ScGaCu₂O₄ [P6̄m2], SL with (m, n) = (2, 2) by r2SCAN meta-GGA → effective mass of electrons 0.60 m₀
Ga₂AlAsSe₂S [Cm] by LDA+SOC → effective mass of electrons 0.10 m₀
RbVCl₆ [F4̄3m] by r2SCAN meta-GGA (remark: doubtful) → effective mass of electrons 2.18 m₀
Sr₂CuAgP₂ [P6̄m2] by SCAN (remark: doubtful: the gap is so narrow that the bands may be inverted) → effective mass of electrons 0.70 m₀
Ba2AlNbO6 [P4/mmm] by SCAN+rVV10 (remark: doubtful) → effective mass of electrons 0.44 m₀
TlPbI3 [R-3] by r2SCAN meta-GGA (remark: doubtful) → effective mass of electrons 0.62 m₀
BeAg₂SnTe₂Se₂ [C2] by r2SCAN meta-GGA (remark: doubtful) → effective mass of electrons 0.11 m₀
CsRbLi₂Hg₂S₄ [Cmm2] by vdW-DF3-opt2 → effective mass of electrons 0.54 m₀
CdSc₂O₄ [P4̄2m] by TASK → effective mass of electrons 0.56 m₀
HfZr₃O₈ [C222] by DFT (PBEsol) → effective mass of electrons 0.62 m₀
Hg₂Zn₃SSe₄ [R3m] by r2SCAN meta-GGA → effective mass of electrons 0.06 m₀
Cu₃AgBr₄ [P4̄3m] by r²SCAN+D3(BJ) → effective mass of electrons 0.19 m₀
CsRbKBi [F4̄3m] by DFT-LDA → effective mass of electrons 0.05 m₀
KInH₂F₄ [I422] by HSE06 hybrid DFT → effective mass of electrons 0.90 m₀
SrPbAlNbO₆ [F4̄3m] by r2SCAN meta-GGA (remark: doubtful) → effective mass of electrons 1.11 m₀
Sc₂NbVO₇ [Cm] by HISS → effective mass of electrons 1.28 m₀
In₄Se₅S [Cm] by optB88-vdW → effective mass of electrons 0.32 m₀
BaHgF₄ [P4/mmm] by AK13 → effective mass of electrons 0.90 m₀
Cu₂ZrSe₃ [C2/m] by r2SCAN meta-GGA (remark: doubtful: two programs disagree under PBEsol) → effective mass of electrons 0.82 m₀
CaLaAsTe [R3m] by r²SCAN+D3(BJ) → effective mass of electrons 0.36 m₀
Ba₄Zr₃PbO₁₂ [Im3̄m] by AM05 → effective mass of electrons 0.37 m₀
Ga₂Al₅P₇ [R3m] by DFT (PBEsol) → effective mass of electrons 0.34 m₀
Sc₃Se₂SF₃ [R32] by DFT (PBEsol) → effective mass of electrons 0.28 m₀
KAgO₂ [C2/m] by WC → effective mass of electrons 0.83 m₀